With DFT (r2SCAN), we obtain for Pd5Sn2 (space group P4/mmm) (remark: without LO-TO splitting) a highest phonon wavenumber at q = 0 (without LO–TO splitting) of 213 1/cm. With hybrid DFT (HSE06), we obtain for Ag2 Ge1 S1 Te2 (space group Cmc21, No. 36) a calculated minimum vertical band gap of 0.875 eV and a median optical transition energy E_med of 3.707 eV. Calculations on Ga2 Nb1 V2 (space group P4/mbm, No. 127) (-0.8% [110] uniaxial strain) with HSE12+SOC yield a density of states within about 0.2 eV of the Fermi energy of 0.330 states/eV per atom. Calculations on monoclinic Y2O3 (space group C2/m, No. 12) with hybrid DFT (HSE06) yield a strong-absorption onset (α = 10 μm⁻¹) of 6.491 eV, a reflectivity at 589 nm of 10.51 %, an index of refraction at 589 nm of 1.960, an extinction coefficient κ (λ = 589 nm) of 0.000, an index of refraction at 193 nm of 2.540 and an extinction coefficient κ (λ = 193 nm) of 0.113. When Y2O3 (C2/m) is measured, the refractive index is 1.97 (B-type, at 589 nm, only one index listed).